First-principles data

With r²SCAN+rVV10, we obtain for CuCaNa₂Br₅ (space group Cmc2₁, #36) an electron effective mass m_e* along the c direction of 0.31 m0, an electron effective mass m_e* along the a direction of 0.31 m0 and a m_e* along b of 0.34 m0.
Calculations on C₂₄H₂₂N₄O₆ (space group P1̄, #2) with r²SCAN+rVV10 yield a calculated smallest direct band-gap energy E_g,dir of 2.08 eV.